Simulation summary

MACE-MPA-0 (machine-learned potential) run on Pt2PdNiSi4 (Pm) finished: Hill shear modulus = 70.96 GPa, isotropic Young's modulus in the Voigt–Reuss–Hill (VRH) scheme = 187.1 GPa
WC run on YAlN2 (R-3m, no. 166) finished: electron effective mass = 0.31 m_e
Tersoff (force field) run on Ge7Si (C2/m), -0.5% biaxial strain in the (001) plane finished: energy relative to the unstrained structure = 0.632 meV atom⁻¹, mean biaxial stress (tension positive) = -0.921 GPa
PET-MAD-S 1.6 (machine-learned potential) run on Y3CdAlS7 (P6_3, no. 173), biaxially strained by -0.75% in the (0001) plane finished: volume per atom = 21 Å³ per atom